Computed values

Calculations on the aqueous cleavage of the Si-H bond of SiH2(GeH3)-H (a cluster model of SiGe) by OH⁻ with N(CH3)4⁺ (3 further explicit waters, etchant at 1 mol/L, its parts already together, associative path) with ωB97M-V/SMD//B3LYP-D4 (remark: this method missed its lab check) yield a Gibbs energy of activation at 25 °C taken as the largest increase from the reactants or any preceding minimum of 68.4 kJ mol⁻¹ and a log10(k_Eyring/s⁻¹) per bond at 25 °C with 1 mol/L pre-associated etchant of 0.8. Calculations on HF2⁻-induced cleavage of the Si-C bond of SiF3-CH2NH2 in water (cluster model of an as-deposited or plasma-treated low-k film) (plus 3 explicit H2O, etchant conc. 1 M, proceeding associatively) with LC-ωPBE-D3(BJ)/SMD//B3LYP-D4 (remark: this method missed its lab check) yield a Gibbs energy of activation at 25 °C taken as the largest increase from the reactants or any preceding minimum of 130.1 kJ mol⁻¹ and a log10 of the reaction rate per bond in 1/s from the Eyring equation at 25 °C with 1 M etchant of -10.0. Calculations on acid hydrolysis of the Al–N bond in the AlN cluster model Al(OH)F(H2O)-NHAl(OH)2(H2O) by aqueous H3O⁺ (3 extra explicit H2O, [etchant] = 1 M, hydrolysis pathway) with PBE0-D3(BJ)/SMD//B3LYP-D4 (remark: this method missed its lab check; the metal has fewer neighbors than in many solids, so may react far more easily than its film; the metal may hold too few waters; ωB97M-V's barriers on metals are below measured ones; forms with a further bridge, which can be much lower, were left out) yield a Gibbs energy of activation at 25 °C taken as the largest increase from the reactants or any preceding minimum of 65.9 kJ mol⁻¹ and a log10 of the reaction rate per bond in 1/s from the Eyring equation at 25 °C with 1 M etchant of 1.2. Calculations on breaking of the Ge-O bond of GeF3-OSi(OH)3 by water in aqueous solution (a model cluster for germanium silicate) (pure water, 3 explicit water molecules added, via the associative pathway) with ωB97M-V/SMD//B3LYP-D4 (remark: this method missed its lab check) yield a Gibbs energy of activation at 25 °C taken as the largest increase from the reactants or any preceding minimum of 50.7 kJ mol⁻¹ and a log10(k_Eyring/s⁻¹) per bond at 25 °C in pure water of 3.9. Calculations on the aqueous cleavage of the Si-N bond of Si(OSiH3)2(NH2)-NHSiH3 (a cluster model of silicon oxynitride) by H2F3⁻ (3 further explicit waters, etchant at 1 mol/L, a second alternative to the lowest path found, associative path) with ωB97M-V/C-PCM//B3LYP-D4 (remark: this method missed its lab check; ωB97M-V's Si-N barriers are far below those from measured etch rates) yield a Gibbs energy of activation at 25 °C taken as the largest increase from the reactants or any preceding minimum of 56.0 kJ mol⁻¹. With ωB97M-V/C-PCM//B3LYP-D4, we obtain for the aqueous reaction of HF with SiF3–NHSiH3 (a molecular model of silicon nitride) to cleave the Si–N linkage (plus 4 explicit H2O, etchant conc. 1 M, proceeding associatively) (remark: this method missed its lab check; ωB97M-V's Si-N barriers are far below those from measured etch rates) a Gibbs energy of activation at 25 °C taken as the largest increase from the reactants or any preceding minimum of 52.2 kJ mol⁻¹ and a log10 of the reaction rate per bond in 1/s from the Eyring equation at 25 °C with 1 M etchant of 3.7. With ωB97M-V/SMD//B3LYP-D4, we obtain for the Si-Si bond of Si(OH)-Si at a corner of an H-terminated ten-atom silicon cluster (a (111) surface model), oxidized by H2O2 in the presence of NH3 in water (extra explicit H2O: 3, etchant: 1 M and preassociated, oxidation: multistep) (remark: this method missed its lab check; rough, as its top isn't a saddle) a Gibbs energy of activation at 25 °C taken as the largest increase from the reactants or any preceding minimum of 59.3 kJ mol⁻¹ and a log10(k_Eyring/s⁻¹) per bond at 25 °C with 1 mol/L pre-associated etchant of 2.4. With r2SCAN-D4/SMD//B3LYP-D4, we obtain for the aqueous oxidation of the Ge-Ge bond of Ge(OGeH3)3-GeH3 (a cluster model of germanium under its native oxide) by HO2⁻ (3 addl. explicit H2O, 1 M etchant, alt. path (not lowest found), stepwise oxidation) (remark: this method missed its lab check; rough, as a constrained structure stands in for a saddle; ωB97M-V's barriers for Ge and SiGe are far above those from measured etch rates) a Gibbs energy of activation at 25 °C taken as the largest increase from the reactants or any preceding minimum of 52.9 kJ mol⁻¹. Calculations on the aqueous cleavage of the Si-Si bond of Si(OH)-Si at a corner of a ten-atom cage cut from silicon and capped with H, as on a (111) face (a cluster model of silicon) by water (helped by H3PO4) (1 M etchant, 3 more waters treated explicitly, associative channel, distinct from the lowest-lying path found) with ωB97M-V/C-PCM//B3LYP-D4 (remark: this method missed its lab check; the vibrations don't confirm a saddle) yield a Gibbs energy of activation at 25 °C taken as the largest increase from the reactants or any preceding minimum of 116.8 kJ mol⁻¹. Calculations on the SiH3-SiH3 + HF reaction in water (Si–Si cleavage, cluster model of Si) (1 M etchant, 6 more waters treated explicitly, associative channel, distinct from the lowest-lying path found) with r2SCAN-D4/SMD//B3LYP-D4 (remark: this method missed its lab check; rough, as a constrained structure stands in for a saddle) yield a Gibbs energy of activation at 25 °C taken as the largest increase from the reactants or any preceding minimum of 113.2 kJ mol⁻¹. With PBE0-D3(BJ)/SMD//B3LYP-D4, we obtain for the Si–N scission of a water-solvated silicon nitride cluster (Si(NH2)2(OH)-NH2) by H3PO4 in combination with the H3O⁺ cation (1 M pre-complexed etchant, +3 explicit H2O, associative route) (remark: this method missed its lab check; ωB97M-V's Si-N barriers are far below those from measured etch rates) a Gibbs energy of activation at 25 °C taken as the largest increase from the reactants or any preceding minimum of 45.5 kJ mol⁻¹ and a log10(k_Eyring/s⁻¹) per bond at 25 °C with 1 mol/L pre-associated etchant of 4.8. With PBE0-D3(BJ)/SMD//B3LYP-D4, we obtain for the aqueous reaction Si(OH)3-NHSi(NH2)3 + F⁻ (Si–N cleavage, SiN_x cluster model) (plus 3 explicit H2O, etchant conc. 1 M, proceeding associatively) (remark: this method missed its lab check; ωB97M-V's Si-N barriers are far below those from measured etch rates) a Gibbs energy of activation at 25 °C taken as the largest increase from the reactants or any preceding minimum of 70.6 kJ mol⁻¹ and a log10 of the reaction rate per bond in 1/s from the Eyring equation at 25 °C with 1 M etchant of 0.4.